Computed values

r2SCAN+rVV10 predicts that polar orthorhombic (Pca21) Hf0.5Zr0.5O2 with Ca on 6.25% of the cation sites and compensating vacancies on 3.12% of the O sites ((111)-oriented film at +2% biaxial strain, single Hf15Zr15Ca2O62 special quasirandom structure) has a mean BEC of Ca of 2.52 e, a mean BEC of Hf of 5.18 e, a mean BEC of Zr of 5.27 e and a mean BEC of O of -2.61 e.